Q: What does HSE06 give for orthorhombic Al2SeO6 in Pnnm, No. 58?
A: The net magnetic moment μ is 0.0 μ_B/atom.

Task: estimate the r²SCAN result for GdB2O4F in P21/c.
Answer: net magnetic moment μ 0.0 μ_B/atom